With DFT-r2SCAN, we obtain for the (10$\bar{1}$0) Y$_2$NO surface (R$\bar{3}$m) (9.8 Å film) a calculated electronic band gap of 0.00 eV.
With HISS+SOC, we obtain for a (110) film of RuPtP (about 8 Å thick, with Ir for the outermost Pt) a calculated electronic band gap of 0.00 eV.
Calculations on CaNiGa$_2$ (Cmcm) with vdW-DF yield a calculated electronic band gap of 0.00 eV.
Calculations on the (100) Fe$_6$PtNi$_2$ surface (C2/m) (10.5 Å film) with DFT-HSE06 yield a calculated electronic band gap of 0.00 eV.
Calculations on tetragonal RbK2NbO4(1 0 0) surface (I-42m, No. 121) (slab thickness = 11.8 Å) with HISS yield a calculated electronic band gap of 5.15 eV.
Calculations on the (10$\bar{1}$0) WCo$_4$Al surface (P$\bar{3}$m1) (8.0 Å film) with DFT-HSE06 yield a calculated electronic band gap of 0.00 eV.
Calculations on the (0001) surface of Pd2AuSn4 (R-3m) (9.2 Å film) with optB86b-vdW yield a calculated electronic band gap of 0.00 eV.
Calculations on AgNCO (P21/m) with DFT (LDA) yield a calculated electronic band gap of 1.92 eV.